DFT results

| formula | case | theory | remark | base-10 logarithm of the desorption rate constant in s⁻¹ at 200 °C | base-10 logarithm of the desorption rate constant in s⁻¹ at 300 °C | base-10 logarithm of the desorption rate constant in s⁻¹ at 400 °C |
|---|---|---|---|---|---|---|
| AlCpCl2 adsorbed on Al-terminated RuAl(100) | - | detailed balance with unit sticking on r2SCAN+rVV10//rev-vdW-DF2 | the same calculation in rev-vdW-DF2 missed its lab check on binding energies | -7.4 | -3.0 | 0.0 |
| SiBr3CH3 bound to the Si-terminated (210) face of TiSi (unit cell with b < c < a) | - | detailed balance with unit sticking on rev-vdW-DF2 | this method missed its lab check on binding energies | 9.1 | 10.3 | 11.2 |
| CF3CHO_ads on rhodium (211) | - | detailed balance with unit sticking on rev-vdW-DF2 | this method missed its lab check on binding energies | 1.6 | 4.4 | 6.3 |
| [CH3][N]1[SiH]2[N]([CH3])[C]12[CH3] adsorbed on Co(0001) | - | detailed balance with unit sticking on rev-vdW-DF2 | this method missed its lab check on binding energies; some starts fell apart, so it may be short-lived | -18.1 | -11.9 | -7.6 |
| SiFI3 adsorbed on the Si/Ti-terminated Ti5Si3(0001) surface | - | detailed balance with unit sticking on RPBE//rev-vdW-DF2 | the same calculation in rev-vdW-DF2 missed its lab check on binding energies; some starts fell apart, so it may be short-lived | 11.4 | 12.1 | 12.6 |
| SiH3OC(CH3)(CHC(CH3)(O)) adsorbed on Sc/Si-terminated ScSi(010) (axes c < a < b) | - | detailed balance with unit sticking on rev-vdW-DF2 | this method missed its lab check on binding energies; the program warned about an electronic state; a lower, chelated state may have been missed | -17.5 | -10.9 | -6.3 |
| AlCl2I adsorbed on Al-terminated Al3Ta(110) | - | detailed balance with unit sticking on RPBE//rev-vdW-DF2 | the same calculation in rev-vdW-DF2 missed its lab check on binding energies | 2.3 | 4.9 | 6.6 |
| Al(Me-AMD)Cl2 adsorbed on Al/Ni-terminated NiAl(110) | Me-amd: N,N'-dimethylacetamidinate | detailed balance with unit sticking on optB88-vdW//rev-vdW-DF2 | the same calculation in rev-vdW-DF2 missed its lab check on binding energies | 2.7 | 5.6 | 7.6 |
| TiI4/C54-TiSi2(131) (Si/Ti-terminated, axis convention a < b < c) | - | detailed balance with unit sticking on RPBE//rev-vdW-DF2 | the same calculation in rev-vdW-DF2 missed its lab check on binding energies; some starts fell apart, so it may be short-lived | -2.4 | 1.1 | 3.5 |
| RuCp2 adsorbed on Ru(10-11) | - | detailed balance with unit sticking on optB88-vdW//rev-vdW-DF2 | the same calculation in rev-vdW-DF2 missed its lab check on binding energies | 3.0 | 5.3 | 6.9 |
| HCl_ads on molybdenum (321) | - | detailed balance with unit sticking on optB88-vdW//rev-vdW-DF2 | the same calculation in rev-vdW-DF2 missed its lab check on binding energies; some starts fell apart, so it may be short-lived | 10.5 | 11.2 | 11.6 |
| SiF3CH3 adsorbed on Si-terminated hexagonal MoSi2(10-11) | - | detailed balance with unit sticking on r2SCAN+rVV10//rev-vdW-DF2 | the same calculation in rev-vdW-DF2 missed its lab check on binding energies | 12.3 | 12.8 | 13.0 |